Relaxed structures from a DFT study of HI adsorbed on Ir(111) precovered with 7.8 CO per nm²

They can include metastable forms and reference structures, such as a clean host or a free molecule. Learned potentials proposed many of the starting structures, and made any amorphous part.

A slab (C8HIIr96O8), relaxed in rev-vdW-DF2 with the first 64 atoms held:
114
Lattice="10.9144 0 0 -5.4572 9.4522 0 0 0 30" pbc="T T F"
Ir 1.364 0.788 6
Ir 4.093 0.788 6
Ir 6.822 0.788 6
Ir 9.55 0.788 6
Ir 0 3.151 6
Ir 2.729 3.151 6
Ir 5.457 3.151 6
Ir 8.186 3.151 6
Ir -1.364 5.514 6
Ir 1.364 5.514 6
Ir 4.093 5.514 6
Ir 6.822 5.514 6
Ir -2.729 7.877 6
Ir 0 7.877 6
Ir 2.729 7.877 6
Ir 5.457 7.877 6
Ir 0 0 8.228
Ir 2.729 0 8.228
Ir 5.457 0 8.228
Ir 8.186 0 8.228
Ir -1.364 2.363 8.228
Ir 1.364 2.363 8.228
Ir 4.093 2.363 8.228
Ir 6.822 2.363 8.228
Ir -2.729 4.726 8.228
Ir 0 4.726 8.228
Ir 2.729 4.726 8.228
Ir 5.457 4.726 8.228
Ir -4.093 7.089 8.228
Ir -1.364 7.089 8.228
Ir 1.364 7.089 8.228
Ir 4.093 7.089 8.228
Ir 0 1.575 10.456
Ir 2.729 1.575 10.456
Ir 5.457 1.575 10.456
Ir 8.186 1.575 10.456
Ir -1.364 3.938 10.456
Ir 1.364 3.938 10.456
Ir 4.093 3.938 10.456
Ir 6.822 3.938 10.456
Ir -2.729 6.301 10.456
Ir 0 6.301 10.456
Ir 2.729 6.301 10.456
Ir 5.457 6.301 10.456
Ir -4.093 8.665 10.456
Ir -1.364 8.665 10.456
Ir 1.364 8.665 10.456
Ir 4.093 8.665 10.456
Ir 1.364 0.788 12.684
Ir 4.093 0.788 12.684
Ir 6.822 0.788 12.684
Ir 9.55 0.788 12.684
Ir 0 3.151 12.684
Ir 2.729 3.151 12.684
Ir 5.457 3.151 12.684
Ir 8.186 3.151 12.684
Ir -1.364 5.514 12.684
Ir 1.364 5.514 12.684
Ir 4.093 5.514 12.684
Ir 6.822 5.514 12.684
Ir -2.729 7.877 12.684
Ir 0 7.877 12.684
Ir 2.729 7.877 12.684
Ir 5.457 7.877 12.684
Ir 2.738 0.004 14.882
Ir 10.902 0.001 14.881
Ir 6.824 2.345 14.877
Ir -1.357 2.353 14.888
Ir 1.385 2.367 14.908
Ir 4.083 2.364 14.909
Ir -2.717 4.728 14.88
Ir 0.025 4.734 14.908
Ir 5.435 4.721 14.883
Ir -1.352 7.077 14.909
Ir 1.376 7.084 14.947
Ir 4.075 7.092 14.912
Ir 6.811 7.088 14.882
Ir 0.014 9.445 14.881
Ir 2.724 4.714 14.959
Ir 2.733 9.447 14.958
Ir 0.015 1.565 17.03
Ir 5.47 1.567 17.035
Ir -1.371 3.941 17.027
Ir 6.843 3.94 17.013
Ir 5.479 6.295 17.038
Ir -4.074 8.66 17.03
Ir -1.369 8.659 17.03
Ir -2.751 6.293 17.118
Ir 2.761 6.297 17.249
Ir 2.747 1.51 17.288
Ir 8.202 1.635 17.306
Ir 1.341 3.896 17.283
Ir 4.161 3.913 17.291
Ir -0.042 6.301 17.288
Ir 1.339 8.699 17.274
Ir 4.159 8.681 17.295
C 2.809 1.135 19.095
C 8.241 2.061 19.1
C 1.162 3.658 19.105
C 4.491 3.771 19.099
C -0.192 6.282 19.118
C 2.86 6.285 19.093
C 4.447 8.829 19.108
C 1.18 8.917 19.103
I -3.617 6.471 19.752
O 2.858 0.867 20.221
O 8.27 2.365 20.219
O 1.054 3.489 20.246
O 4.719 3.671 20.232
O 2.923 6.274 20.249
O 4.639 8.95 20.246
O 1.089 9.072 20.247
O -0.287 6.268 20.274
H 7.87 5.088 20.476

A slab (C8HIIr96O8), relaxed in rev-vdW-DF2 with the first 64 atoms held:
114
Lattice="10.9144 0 0 -5.4572 9.4522 0 0 0 30" pbc="T T F"
Ir 1.364 0.788 6
Ir 4.093 0.788 6
Ir 6.822 0.788 6
Ir 9.55 0.788 6
Ir 0 3.151 6
Ir 2.729 3.151 6
Ir 5.457 3.151 6
Ir 8.186 3.151 6
Ir -1.364 5.514 6
Ir 1.364 5.514 6
Ir 4.093 5.514 6
Ir 6.822 5.514 6
Ir -2.729 7.877 6
Ir 0 7.877 6
Ir 2.729 7.877 6
Ir 5.457 7.877 6
Ir 0 0 8.228
Ir 2.729 0 8.228
Ir 5.457 0 8.228
Ir 8.186 0 8.228
Ir -1.364 2.363 8.228
Ir 1.364 2.363 8.228
Ir 4.093 2.363 8.228
Ir 6.822 2.363 8.228
Ir -2.729 4.726 8.228
Ir 0 4.726 8.228
Ir 2.729 4.726 8.228
Ir 5.457 4.726 8.228
Ir -4.093 7.089 8.228
Ir -1.364 7.089 8.228
Ir 1.364 7.089 8.228
Ir 4.093 7.089 8.228
Ir 0 1.575 10.456
Ir 2.729 1.575 10.456
Ir 5.457 1.575 10.456
Ir 8.186 1.575 10.456
Ir -1.364 3.938 10.456
Ir 1.364 3.938 10.456
Ir 4.093 3.938 10.456
Ir 6.822 3.938 10.456
Ir -2.729 6.301 10.456
Ir 0 6.301 10.456
Ir 2.729 6.301 10.456
Ir 5.457 6.301 10.456
Ir -4.093 8.665 10.456
Ir -1.364 8.665 10.456
Ir 1.364 8.665 10.456
Ir 4.093 8.665 10.456
Ir 1.364 0.788 12.684
Ir 4.093 0.788 12.684
Ir 6.822 0.788 12.684
Ir 9.55 0.788 12.684
Ir 0 3.151 12.684
Ir 2.729 3.151 12.684
Ir 5.457 3.151 12.684
Ir 8.186 3.151 12.684
Ir -1.364 5.514 12.684
Ir 1.364 5.514 12.684
Ir 4.093 5.514 12.684
Ir 6.822 5.514 12.684
Ir -2.729 7.877 12.684
Ir 0 7.877 12.684
Ir 2.729 7.877 12.684
Ir 5.457 7.877 12.684
Ir 0.02 0.009 14.92
Ir -1.349 2.366 14.88
Ir 4.081 2.354 14.887
Ir 6.816 2.366 14.881
Ir 0.003 4.727 14.886
Ir 2.721 4.717 14.911
Ir 5.48 4.728 14.917
Ir 8.183 4.723 14.901
Ir -4.073 7.081 14.937
Ir -1.368 7.095 14.906
Ir 1.367 7.107 14.919
Ir 4.109 7.083 14.881
Ir -2.728 9.449 14.933
Ir -0.009 9.449 14.893
Ir 2.743 9.445 14.887
Ir 1.367 2.359 14.954
Ir 5.474 1.573 17.024
Ir 8.19 1.58 17.02
Ir -1.362 3.925 17.034
Ir 0.014 6.297 17.038
Ir 4.111 3.922 17.066
Ir 2.728 6.307 17.073
Ir 5.462 6.285 17.079
Ir 4.1 8.655 17.056
Ir -0.053 1.589 17.294
Ir 2.758 1.595 17.273
Ir 6.822 3.883 17.3
Ir 1.346 3.984 17.298
Ir -2.696 6.253 17.273
Ir -4.1 8.651 17.262
Ir -1.32 8.655 17.261
Ir 1.407 8.689 17.292
H 4.131 3.947 18.666
C -0.393 1.647 19.11
C 2.887 1.76 19.108
C 6.734 3.571 19.116
C 1.23 4.308 19.11
C -2.542 6.016 19.099
C -4.132 8.637 19.101
C -1.177 8.605 19.102
C 1.622 9.047 19.09
I 4.071 6.814 19.378
O -0.62 1.694 20.244
O 6.649 3.348 20.248
O 1.156 4.534 20.243
O -2.441 5.848 20.239
O 1.781 9.305 20.208
O 2.961 1.888 20.255
O -4.141 8.63 20.259
O -1.09 8.57 20.254

A slab (C8HIIr96O8), relaxed in rev-vdW-DF2 with the first 64 atoms held:
114
Lattice="10.9144 0 0 -5.4572 9.4522 0 0 0 30" pbc="T T F"
Ir 1.364 0.788 6
Ir 4.093 0.788 6
Ir 6.822 0.788 6
Ir 9.55 0.788 6
Ir 0 3.151 6
Ir 2.729 3.151 6
Ir 5.457 3.151 6
Ir 8.186 3.151 6
Ir -1.364 5.514 6
Ir 1.364 5.514 6
Ir 4.093 5.514 6
Ir 6.822 5.514 6
Ir -2.729 7.877 6
Ir 0 7.877 6
Ir 2.729 7.877 6
Ir 5.457 7.877 6
Ir 0 0 8.228
Ir 2.729 0 8.228
Ir 5.457 0 8.228
Ir 8.186 0 8.228
Ir -1.364 2.363 8.228
Ir 1.364 2.363 8.228
Ir 4.093 2.363 8.228
Ir 6.822 2.363 8.228
Ir -2.729 4.726 8.228
Ir 0 4.726 8.228
Ir 2.729 4.726 8.228
Ir 5.457 4.726 8.228
Ir -4.093 7.089 8.228
Ir -1.364 7.089 8.228
Ir 1.364 7.089 8.228
Ir 4.093 7.089 8.228
Ir 0 1.575 10.456
Ir 2.729 1.575 10.456
Ir 5.457 1.575 10.456
Ir 8.186 1.575 10.456
Ir -1.364 3.938 10.456
Ir 1.364 3.938 10.456
Ir 4.093 3.938 10.456
Ir 6.822 3.938 10.456
Ir -2.729 6.301 10.456
Ir 0 6.301 10.456
Ir 2.729 6.301 10.456
Ir 5.457 6.301 10.456
Ir -4.093 8.665 10.456
Ir -1.364 8.665 10.456
Ir 1.364 8.665 10.456
Ir 4.093 8.665 10.456
Ir 1.364 0.788 12.684
Ir 4.093 0.788 12.684
Ir 6.822 0.788 12.684
Ir 9.55 0.788 12.684
Ir 0 3.151 12.684
Ir 2.729 3.151 12.684
Ir 5.457 3.151 12.684
Ir 8.186 3.151 12.684
Ir -1.364 5.514 12.684
Ir 1.364 5.514 12.684
Ir 4.093 5.514 12.684
Ir 6.822 5.514 12.684
Ir -2.729 7.877 12.684
Ir 0 7.877 12.684
Ir 2.729 7.877 12.684
Ir 5.457 7.877 12.684
Ir 0.012 0 14.886
Ir 8.19 0.006 14.884
Ir 4.094 2.349 14.891
Ir 1.37 2.35 14.886
Ir 6.84 2.367 14.91
Ir 9.542 2.364 14.91
Ir -0.017 4.723 14.893
Ir 2.732 4.733 14.888
Ir 5.482 4.724 14.894
Ir -4.074 7.093 14.916
Ir -1.377 7.091 14.914
Ir 1.364 7.079 14.889
Ir 4.095 7.075 14.898
Ir -0.006 9.448 14.888
Ir 8.191 4.71 14.955
Ir -2.724 9.442 14.968
Ir 0.013 1.568 17.04
Ir 5.468 1.567 17.034
Ir 1.384 3.947 17.028
Ir 4.096 3.947 17.033
Ir 0.031 6.291 17.042
Ir 5.442 6.294 17.049
Ir 4.091 8.643 17.031
Ir 1.387 8.651 17.031
Ir -2.721 6.297 17.241
Ir 8.199 1.516 17.282
Ir 2.741 1.624 17.292
Ir -1.299 3.917 17.286
Ir 6.774 3.921 17.295
Ir 2.736 6.295 17.309
Ir -4.135 8.675 17.285
Ir -1.298 8.669 17.296
C 8.229 1.187 19.102
C 2.769 1.943 19.115
C -0.989 3.821 19.107
C 6.524 3.765 19.12
C -2.719 6.283 19.09
C 2.604 6.29 19.146
C -0.981 8.739 19.115
C -4.399 8.799 19.112
O 8.254 0.96 20.236
O -0.786 3.747 20.243
O -2.711 6.271 20.246
O 2.793 2.15 20.252
O 6.372 3.63 20.258
O 2.483 6.287 20.296
O -0.777 8.805 20.252
O -4.554 8.92 20.251
I 5.031 6.277 22.493
H 6.59 6.266 22.956

A slab (C8HIIr96O8), relaxed in rev-vdW-DF2 with the first 64 atoms held:
114
Lattice="10.9144 0 0 -5.4572 9.4522 0 0 0 30" pbc="T T F"
Ir 1.364 0.788 6
Ir 4.093 0.788 6
Ir 6.822 0.788 6
Ir 9.55 0.788 6
Ir 0 3.151 6
Ir 2.729 3.151 6
Ir 5.457 3.151 6
Ir 8.186 3.151 6
Ir -1.364 5.514 6
Ir 1.364 5.514 6
Ir 4.093 5.514 6
Ir 6.822 5.514 6
Ir -2.729 7.877 6
Ir 0 7.877 6
Ir 2.729 7.877 6
Ir 5.457 7.877 6
Ir 0 0 8.228
Ir 2.729 0 8.228
Ir 5.457 0 8.228
Ir 8.186 0 8.228
Ir -1.364 2.363 8.228
Ir 1.364 2.363 8.228
Ir 4.093 2.363 8.228
Ir 6.822 2.363 8.228
Ir -2.729 4.726 8.228
Ir 0 4.726 8.228
Ir 2.729 4.726 8.228
Ir 5.457 4.726 8.228
Ir -4.093 7.089 8.228
Ir -1.364 7.089 8.228
Ir 1.364 7.089 8.228
Ir 4.093 7.089 8.228
Ir 0 1.575 10.456
Ir 2.729 1.575 10.456
Ir 5.457 1.575 10.456
Ir 8.186 1.575 10.456
Ir -1.364 3.938 10.456
Ir 1.364 3.938 10.456
Ir 4.093 3.938 10.456
Ir 6.822 3.938 10.456
Ir -2.729 6.301 10.456
Ir 0 6.301 10.456
Ir 2.729 6.301 10.456
Ir 5.457 6.301 10.456
Ir -4.093 8.665 10.456
Ir -1.364 8.665 10.456
Ir 1.364 8.665 10.456
Ir 4.093 8.665 10.456
Ir 1.364 0.788 12.684
Ir 4.093 0.788 12.684
Ir 6.822 0.788 12.684
Ir 9.55 0.788 12.684
Ir 0 3.151 12.684
Ir 2.729 3.151 12.684
Ir 5.457 3.151 12.684
Ir 8.186 3.151 12.684
Ir -1.364 5.514 12.684
Ir 1.364 5.514 12.684
Ir 4.093 5.514 12.684
Ir 6.822 5.514 12.684
Ir -2.729 7.877 12.684
Ir 0 7.877 12.684
Ir 2.729 7.877 12.684
Ir 5.457 7.877 12.684
Ir -0.01 0.024 14.918
Ir 2.729 0.007 14.889
Ir 6.825 2.346 14.876
Ir 9.552 2.346 14.901
Ir 1.384 2.361 14.912
Ir 4.094 2.361 14.895
Ir -2.717 4.729 14.878
Ir 0.025 4.724 14.894
Ir 2.741 4.722 14.919
Ir 5.442 4.727 14.881
Ir -1.348 7.076 14.914
Ir 1.374 7.091 14.94
Ir 4.077 7.095 14.909
Ir 6.813 7.101 14.887
Ir 0.012 9.441 14.88
Ir 2.74 9.45 14.964
Ir 5.466 1.562 17.024
Ir -1.375 3.946 17.026
Ir 1.378 3.93 17.05
Ir 6.842 3.947 17.016
Ir 5.478 6.295 17.036
Ir -4.068 8.653 17.044
Ir -1.372 8.651 17.04
Ir -2.747 6.29 17.122
Ir 2.766 1.534 17.28
Ir 0.025 1.613 17.271
Ir 8.159 1.624 17.303
Ir 4.15 3.917 17.282
Ir -0.031 6.258 17.294
Ir 2.752 6.269 17.271
Ir 1.326 8.678 17.272
Ir 4.136 8.658 17.264
C 2.95 1.231 19.093
C 0.095 1.977 19.081
C 7.995 1.995 19.102
C 4.52 3.8 19.086
C -0.139 5.966 19.106
C 2.799 6.169 19.111
C 4.333 8.681 19.097
C 1.089 8.777 19.103
I -3.528 6.53 19.769
O 3.074 1.008 20.223
O 0.146 2.232 20.21
O 7.883 2.256 20.227
O 4.789 3.722 20.21
O -0.216 5.75 20.243
O 4.459 8.717 20.249
O 0.937 8.841 20.249
O 2.829 6.104 20.266
H -2.969 5.155 20.518

A slab (C8HIIr96O8), relaxed in rev-vdW-DF2 with the first 64 atoms held:
114
Lattice="10.9144 0 0 -5.4572 9.4522 0 0 0 30" pbc="T T F"
Ir 1.364 0.788 6
Ir 4.093 0.788 6
Ir 6.822 0.788 6
Ir 9.55 0.788 6
Ir 0 3.151 6
Ir 2.729 3.151 6
Ir 5.457 3.151 6
Ir 8.186 3.151 6
Ir -1.364 5.514 6
Ir 1.364 5.514 6
Ir 4.093 5.514 6
Ir 6.822 5.514 6
Ir -2.729 7.877 6
Ir 0 7.877 6
Ir 2.729 7.877 6
Ir 5.457 7.877 6
Ir 0 0 8.228
Ir 2.729 0 8.228
Ir 5.457 0 8.228
Ir 8.186 0 8.228
Ir -1.364 2.363 8.228
Ir 1.364 2.363 8.228
Ir 4.093 2.363 8.228
Ir 6.822 2.363 8.228
Ir -2.729 4.726 8.228
Ir 0 4.726 8.228
Ir 2.729 4.726 8.228
Ir 5.457 4.726 8.228
Ir -4.093 7.089 8.228
Ir -1.364 7.089 8.228
Ir 1.364 7.089 8.228
Ir 4.093 7.089 8.228
Ir 0 1.575 10.456
Ir 2.729 1.575 10.456
Ir 5.457 1.575 10.456
Ir 8.186 1.575 10.456
Ir -1.364 3.938 10.456
Ir 1.364 3.938 10.456
Ir 4.093 3.938 10.456
Ir 6.822 3.938 10.456
Ir -2.729 6.301 10.456
Ir 0 6.301 10.456
Ir 2.729 6.301 10.456
Ir 5.457 6.301 10.456
Ir -4.093 8.665 10.456
Ir -1.364 8.665 10.456
Ir 1.364 8.665 10.456
Ir 4.093 8.665 10.456
Ir 1.364 0.788 12.684
Ir 4.093 0.788 12.684
Ir 6.822 0.788 12.684
Ir 9.55 0.788 12.684
Ir 0 3.151 12.684
Ir 2.729 3.151 12.684
Ir 5.457 3.151 12.684
Ir 8.186 3.151 12.684
Ir -1.364 5.514 12.684
Ir 1.364 5.514 12.684
Ir 4.093 5.514 12.684
Ir 6.822 5.514 12.684
Ir -2.729 7.877 12.684
Ir 0 7.877 12.684
Ir 2.729 7.877 12.684
Ir 5.457 7.877 12.684
Ir 2.716 -0.001 14.931
Ir 5.444 0.008 14.88
Ir -1.355 2.361 14.87
Ir 4.087 2.374 14.932
Ir 6.807 2.376 14.902
Ir 0.007 4.719 14.87
Ir 2.742 4.708 14.918
Ir 5.469 4.724 14.931
Ir 8.183 4.728 14.891
Ir -4.085 7.08 14.931
Ir -1.383 7.095 14.902
Ir 1.375 7.096 14.873
Ir 4.115 7.077 14.876
Ir -5.435 9.45 14.919
Ir 2.728 9.439 14.873
Ir 1.362 2.365 14.955
Ir 8.205 1.548 17.022
Ir -1.352 3.931 17.021
Ir 0.033 6.299 17.021
Ir 5.483 1.558 17.077
Ir 2.697 6.31 17.111
Ir 5.468 6.295 17.131
Ir -1.336 8.652 17.076
Ir 1.37 8.661 17.07
Ir 4.069 8.687 17.111
Ir -0.05 1.576 17.288
Ir 2.743 1.567 17.265
Ir 4.124 3.927 17.28
Ir 6.871 3.901 17.283
Ir 1.339 3.982 17.288
Ir -2.672 6.277 17.283
Ir -4.067 8.643 17.28
C 4.085 7.094 18.37
C -0.421 1.576 19.1
C 2.712 1.584 19.105
C 7.12 3.618 19.092
C 4.217 4.066 19.118
C 1.153 4.301 19.1
C -2.296 6.206 19.092
C -4.142 8.492 19.118
I 0.179 9.35 19.39
O 4.083 7.094 19.708
H 3.289 7.562 20.048
O -0.668 1.576 20.231
O 7.289 3.411 20.219
O 1.028 4.513 20.232
O -2.029 6.165 20.217
O 2.669 1.609 20.262
O 4.282 4.155 20.269
O -4.186 8.391 20.269

A slab (C8Ir96O8), relaxed in rev-vdW-DF2 with the first 64 atoms held:
112
Lattice="10.9144 0 0 -5.4572 9.4522 0 0 0 30" pbc="T T F"
Ir 1.364 0.788 6
Ir 4.093 0.788 6
Ir 6.822 0.788 6
Ir 9.55 0.788 6
Ir 0 3.151 6
Ir 2.729 3.151 6
Ir 5.457 3.151 6
Ir 8.186 3.151 6
Ir -1.364 5.514 6
Ir 1.364 5.514 6
Ir 4.093 5.514 6
Ir 6.822 5.514 6
Ir -2.729 7.877 6
Ir 0 7.877 6
Ir 2.729 7.877 6
Ir 5.457 7.877 6
Ir 0 0 8.228
Ir 2.729 0 8.228
Ir 5.457 0 8.228
Ir 8.186 0 8.228
Ir -1.364 2.363 8.228
Ir 1.364 2.363 8.228
Ir 4.093 2.363 8.228
Ir 6.822 2.363 8.228
Ir -2.729 4.726 8.228
Ir 0 4.726 8.228
Ir 2.729 4.726 8.228
Ir 5.457 4.726 8.228
Ir -4.093 7.089 8.228
Ir -1.364 7.089 8.228
Ir 1.364 7.089 8.228
Ir 4.093 7.089 8.228
Ir 0 1.575 10.456
Ir 2.729 1.575 10.456
Ir 5.457 1.575 10.456
Ir 8.186 1.575 10.456
Ir -1.364 3.938 10.456
Ir 1.364 3.938 10.456
Ir 4.093 3.938 10.456
Ir 6.822 3.938 10.456
Ir -2.729 6.301 10.456
Ir 0 6.301 10.456
Ir 2.729 6.301 10.456
Ir 5.457 6.301 10.456
Ir -4.093 8.665 10.456
Ir -1.364 8.665 10.456
Ir 1.364 8.665 10.456
Ir 4.093 8.665 10.456
Ir 1.364 0.788 12.684
Ir 4.093 0.788 12.684
Ir 6.822 0.788 12.684
Ir 9.55 0.788 12.684
Ir 0 3.151 12.684
Ir 2.729 3.151 12.684
Ir 5.457 3.151 12.684
Ir 8.186 3.151 12.684
Ir -1.364 5.514 12.684
Ir 1.364 5.514 12.684
Ir 4.093 5.514 12.684
Ir 6.822 5.514 12.684
Ir -2.729 7.877 12.684
Ir 0 7.877 12.684
Ir 2.729 7.877 12.684
Ir 5.457 7.877 12.684
Ir 2.737 0.008 14.886
Ir 10.902 0.001 14.886
Ir -1.356 2.35 14.891
Ir 6.823 2.345 14.886
Ir 1.385 2.365 14.913
Ir 4.085 2.364 14.913
Ir -2.716 4.715 14.868
Ir 0.027 4.732 14.907
Ir 5.433 4.718 14.89
Ir -1.338 7.089 14.881
Ir 4.07 7.091 14.914
Ir 6.809 7.087 14.877
Ir 0.017 9.449 14.886
Ir 2.726 4.715 14.961
Ir 1.372 7.082 14.957
Ir 2.735 9.444 14.958
Ir 0.013 1.563 17.036
Ir 5.473 1.57 17.04
Ir -1.384 3.949 17.027
Ir 6.854 3.963 17.032
Ir -2.75 6.296 17.036
Ir 5.513 6.294 17.044
Ir -4.064 8.63 17.035
Ir -1.375 8.65 17.03
Ir 2.758 6.295 17.242
Ir 2.744 1.509 17.281
Ir 8.203 1.635 17.304
Ir 1.337 3.898 17.277
Ir 4.164 3.92 17.288
Ir -0.064 6.302 17.293
Ir 1.339 8.697 17.275
Ir 4.169 8.67 17.292
C 2.806 1.156 19.098
C 8.267 1.985 19.119
C 1.134 3.69 19.104
C 4.486 3.806 19.107
C -0.416 6.291 19.109
C 2.782 6.284 19.093
C 4.481 8.762 19.113
C 1.159 8.886 19.107
O 2.854 0.912 20.227
O 8.319 2.219 20.25
O 1.008 3.544 20.244
O 4.693 3.719 20.241
O -0.65 6.292 20.241
O 2.78 6.274 20.249
O 4.684 8.845 20.248
O 1.047 9.019 20.25
